Calculated properties

Crystal & Space group & Method & 11 component of the elastic stiffness tensor in Voigt notation [GPa] & 12 component of the elastic stiffness tensor in Voigt notation [GPa] & 44 component of the elastic stiffness tensor in Voigt notation [GPa] \\
\hline
KNa4Ag3F12 & Im-3, #204 & r2SCAN meta-GGA & 69.6 & 31.8 & 17.2 \\